Cd3Te2S [P3m1] by r2SCAN shifted to the HSE06 gap with spin–orbit coupling -> long-wavelength index of refraction 2.64, high-frequency relative permittivity 6.95, refractive index at 589 nm 2.75, long-wavelength birefringence 0.009, 589 nm birefringence 0.070, threshold energy for direct absorption of 1 per micrometer 0.74 eV
NaCu₄As₂ [R3̄m, #166] by r²SCAN -> DOS at the Fermi level 0.28 per eV per atom
Nb₄InC₂S [P6̄m2, #187] by r²SCAN -> bulk modulus B_0 180 GPa
LaPd₂SnBi [P4/nmm, #129] by r²SCAN -> DOS at E_F with SOC 0.40 per eV per atom
K₂AcRhO₅ [Immm, #71] by r²SCAN -> number of 3p electrons per potassium atom in filled states 5.9, E_F-referenced center of mass of the occupied K 3p partial DOS -12.87 eV, number of 4d electrons per rhodium atom in filled states 6.7, E_F-referenced center of mass of the occupied Rh 4d partial DOS -4.39 eV, number of 6d electrons per actinium atom in filled states 1.0, E_F-referenced center of mass of the occupied Ac 6d partial DOS -2.88 eV
Sn₃Te₂Se [Immm, #71] by r2SCAN+rVV10 -> reflectance at a wavelength of 450 nm 69 %, reflectance at a wavelength of 550 nm 72 %, reflectance at a wavelength of 633 nm 72 %, reflectance at a wavelength of 650 nm 71 %
YScRhPt [P4mm, #99] by r²SCAN -> number of 5d electrons per platinum atom in filled states 9.0, E_F-referenced center of mass of the occupied Pt 5d partial DOS -3.70 eV
Y2ScRh3 [P4/mmm] by r²SCAN -> partial DOS of Y 4d states at E_F per eV and Y atom 0.28, partial DOS of Sc 3d states at E_F per eV and Sc atom 0.26, partial DOS of Rh 4d states at E_F per eV and Rh atom 0.35
Ba₂As [I4/mmm, #139] by r2SCAN+rVV10 -> average Bader charge of Ba 0.96 e, average Bader charge of As -1.92 e
Y₂NiRu [Fm3̄m, #225] by r²SCAN -> elastic modulus c11 174 GPa, elastic modulus c12 63.5 GPa, elastic modulus c44 44.9 GPa
Pd5SnTe [P4/mmm] by r²SCAN -> reflectance at a wavelength of 450 nm 51 %, reflectance at a wavelength of 550 nm 56 %, reflectance at a wavelength of 633 nm 64 %, reflectance at a wavelength of 650 nm 64 %
NbPt₆Zn [P4/mmm, #123] by r²SCAN -> DOS at E_F with SOC 0.51 per eV per atom, atomisation energy per atom including spin-orbit effects 5.42 eV/atom
Rb2NaZnBi2 [Ibam] by r2SCAN+rVV10 -> EFG V_zz (Rb) -1.91 ×10²¹ V/m², η of the EFG at Rb 0.32, size of the Rb NMR quadrupolar coupling C_Q 6.17 MHz, highest pure quadrupole resonance frequency of rubidium 3.14 MHz, EFG V_zz (Na) 0.88 ×10²¹ V/m², η of the EFG at Na 0.02
TlHg₅Cl₁₁ [C2/m, #12] by r2SCAN+rVV10 -> electron m* at 8° relative to the a–b plane normal 0.33 mₑ, electron effective mass along b 0.88 mₑ, electron mass 8° off the a-axis 1.3 mₑ
Mg₅Rh₂Au [Pbam, #55] by r²SCAN -> imaginary dielectric function ε_2 (interband only) at 3 eV 13, imaginary dielectric function ε_2 (interband only) at 5 eV 3.8
La5Co2Te [I4/mcm] by r²SCAN -> average Bader volume of La 26.8 Å3, average Bader volume of Co 25.4 Å3, average Bader volume of Te 39.8 Å3